First-principles data

| Crystal | Case | Functional | Remark | E<sub>t</sub> − E<sub>v</sub> (+1/0), a-ZrO<sub>2</sub> [eV] |
|---|---|---|---|---|
| oxygen vacancy near the a-ZrO<sub>2</sub>/a-Al<sub>2</sub>O<sub>3</sub> interface | 4.1 Å deep in the a-ZrO<sub>2</sub> layer measured from interface 2, bonded to 3 Zr | TASK | one site in one model; a metastable level in HSE06; the glass itself may hold the carrier; not converged with the cell's size; the same calculation in HSE06 missed its lab check | 3.80 |